o-hafnium oxide (space group Pca2₁, no. 29), Sc-on-Hf substitution, charge +1, spin 1, about C1 symmetry, nucleus: O with 2 Hf at 2.03 to 2.13 Å and 1 Sc at 2.13 Å, 2.65 Å from the atom with the most spin / DFT-HSE06 (remark: a lower, rearranged state exists; the electron may be partly the host's own) / isotropic ¹⁷O hyperfine coupling a -5.96 MHz / axial ¹⁷O hyperfine coupling b (A∥ = a + 2b) -3.74 MHz / quadrupole coupling eQVzz/h of ¹⁷O -1.41 MHz / field-gradient asymmetry η 0.89 / net spin on the atom (in its Voronoi cell) 0.068 electrons / net s spin on the atom (in its PAW sphere) 0.002 electrons